Crystal  Symmetry  Functional  Result
Ga3GeSr  I4mm  r2SCAN+rVV10  magnetization M 0.00 Bohr magnetons per atom
S8Sb5  F-43m  r2SCAN+rVV10  modulus of rigidity 4 GPa; elastic modulus (E) 11 GPa